With PBE0-D3(BJ)//ωB97X-D3(BJ), we obtain for dissociative electron ionisation of an isolated SiHCl molecule giving neutral SiCl, H⁺ and 2 outgoing electrons (remark: not checked against measurements) a thermochemical onset at 0 K of 16.58 eV.

With PBEsol ΔSCF on r2SCAN+rVV10 geometries, we obtain for an O atom (bonded to C, and to 2 Al and Ru of the surface) of intact adsorbed acetone on clean (110) surface of RuAl (areal coverage of 1.00 per square nanometer) (remark: not checked against measurements) a core-level O 1s binding-energy shift (relative to O bonded to C in gaseous acetone, after adding the adsorbate-free surface's work function) of -1.15 eV.

With a collision-limit estimate on CCSD(T)//PBE0-D3(BJ), we obtain for the gas-phase reaction Si(nPr)(OMe)3 → Si(OMe)3 + nPr (remark: not checked against measurements) an upper limit of log10 k∞ (k∞ in s⁻¹) at 200 °C of -23.0, an upper limit of log10 k∞ (k∞ in s⁻¹) at 300 °C of -15.5 and an upper limit of log10 k∞ (k∞ in s⁻¹) at 400 °C of -10.1.

Calculations on an O atom (bonded to 1 In, 1 Ga and 1 Zn; 3.14 Å from the defect) at an O vacancy holding one H (charge +1; as H on metal; the missing O was bonded to 2 In, 1 Ga and 1 Zn; nearest metals Ga at 1.7 Å, Zn at 2.0 Å, In at 2.6 Å, In at 2.9 Å and Ga at 3.2 Å) in InGaZnO₄ in a low-density amorphous state at 5.53 g/cm³ with HSE06 on r2SCAN geometries (remark: such values missed their lab check; a learned potential made the glass) yield a ¹⁷O quadrupole coupling C_Q (eQV_zz/h) of 6.04 MHz.

Calculations on a free-standing ZrO₂ slab (parent phase: polar orthorhombic Pca21, orientation: (111), cation layers: 5) (P ∥ c, 4 × (O → NH) per face, 46 Å² cell) with r2SCAN+rVV10 (remark: not checked against measurements) yield an average M–N_4c bond length on the positive polar face of 2.11 Å, an average Bader charge of 4-fold coordinated N on the positive polar surface of -1.65 e, a ⟨d(M–NH)⟩ for μ_3-NH on the P+ face of 2.30 Å, an average QTAIM charge of NH with 3 cation neighbors at the surface with positive polarization charge of -1.25 e, a ⟨d(M–NH₂)⟩ for μ_2-NH₂ on the P+ face of 2.39 Å and an average QTAIM charge of NH₂ with 2 cation neighbors at the surface with positive polarization charge of -0.69 e.

With HSE06, we obtain for interstitial Ni in monoclinic hafnia (charge +3, spin 1/2, about C1 symmetry, nucleus: Hf with 7 O at 2.02 to 2.23 Å and 1 Ni at 2.56 Å, 2.56 Å from the atom with the most spin) a spin-up minus spin-down electron count in the atom's Voronoi cell of -0.002 electrons and an integrated d spin density inside the atomic PAW sphere of -0.001 electrons.

With ωB97M-V//ωB97X-D3(BJ), we obtain for the gas-phase ion-pair formation e⁻ + [TaF5]2 → TaF5⁺ + TaF5⁻ + e⁻ (remark: not checked against measurements) a thermochemical onset at 0 K of 13.37 eV.

Calculations on a vacancy of Ca in CaF2 [Fm-3m] (charge -2, atom: F with 3 Ca at 2.25 Å, 2.6 Å from the defect) with PBEsol ΔSCF on r2SCAN geometries (remark: such values missed their lab check, which had only other elements) yield a F 1s XPS chemical shift relative to the defect-free host of -1.56 eV.

Calculations on the gas-phase ion-pair formation e⁻ + SnH(OMe) → Sn(OMe)⁺ + H⁻ + e⁻ with CCSD(T)//ωB97X-D3(BJ) (remark: not checked against measurements) yield a thermochemical onset at 0 K of 8.38 eV.

Calculations on Sb_N at the (11-20) prismatic stacking fault in gallium(III) nitride [No. 186] (displacement vector 1/2[1-101], charge state 0) with r2SCAN yield a net atomic charge of Sb from Bader analysis, site nearest the fault plane of -0.72 e, a nearest-neighbor distance of Sb on the site nearest the fault plane of 2.392 Å, a Bader charge of Sb far from the fault of -0.71 e, a dNN(Sb) far from the fault of 2.375 Å and a relaxation volume far from the fault of 24.4 Å³.

Calculations on amorphous indium gallium oxide (In:Ga = 1:5 in atomic ratio) with interstitial chlorine (site with chloride when q = -1, Cl–In and Cl–Ga bond lengths 2.55 and 2.65 Å respectively, n-type limit with EF at the CBM, vs. 1/2 Cl₂) with HSE06 (relaxed in HSE06) (remark: a learned potential made the glass; not checked against measurements; one site in one model) yield a formation energy of the defect in the -1 charge state of -0.47 eV.

Calculations on F-doped amorphous In-Ga-O (one F_O, In:Ga = 1:2) (site-averaged value) with HISS (remark: a learned potential made the glass; not checked against measurements; some sites trap no further electrons; some of its traps are shallow in r2SCAN, and may ionise in a larger cell) yield a (-/+) charge transition level below the CBM of -0.23 eV.

Calculations on the fifth transition state in the aqueous cleavage of the Si-N bond of Si(NH2)2F-NHSiH3 (a cluster model of silicon nitride) by H3PO4 (3 further explicit waters, etchant at 1 mol/L, associative path; at this point: Si-N breaks) with B3LYP-D4/C-PCM yield a Si–N(leaving group) distance of 3.173 Å and an absolute value of the imaginary frequency of 42 1/cm.

Calculations on the reaction [CH3O3S]* + HfCp(NMe2)3 → NMe2* + [CH3O3S]Hf(C5H5)(NMe2)2* (HfCp(NMe2)3 = (cyclopentadienyl)tris(dimethylamido)hafnium) at a full inhibitor layer of methanesulfonic acid (bound by MeSO3H → CH3SO3* + ½ H2; 6.1 per nm²), less one molecule per cell, on bare tungsten(110) (surface cell area 1.48 nm²) with rev-vdW-DF2//r2SCAN+rVV10 (remark: not checked against measurements; a lower path may exist; from a constrained structure, not a true saddle) yield a TS energy relative to separated reactants of 5.22 eV and an activation energy from the adsorbed state of 5.93 eV.

With HSE06, we obtain for Bi on Ga's site in GaAl7N8 [Cm] (an ordered alloy) a nearest-neighbour Bi–N distance, charge state +2 of 2.06 Å, an off-centre displacement of the Bi atom at charge +2 of 0.02 Å, a nearest-neighbour Bi–N distance, charge state +1 of 2.15 Å, an off-centre displacement of the Bi atom at charge +1 of 0.02 Å, a nearest-neighbour Bi–N distance, charge state 0 of 2.21 Å and an off-centre displacement of the Bi atom at charge 0 of 0.08 Å.

With ωB97M-V/SMD//B3LYP-D4, we obtain for the breaking of the Ge-O bond in a cluster model of SiGe oxide, Ge(OH)₃-OSi(OH)₃, on reaction with HCl in the aqueous phase (3 additional explicit water molecules, 1 M preassociated etchant, associative pathway) (remark: this method missed its lab check) a ΔE_elec of the product complex vs. separated reactants of -56.6 kJ mol⁻¹.